## gaseous MoO2EtCl⁺, doublet, cation of: chloro(ethyl)dioxomolybdenum
ωB97X-D3(BJ) results
Hirshfeld spin pop. on Et: 0.72
Hirshfeld ρ_s(Cl): 0.01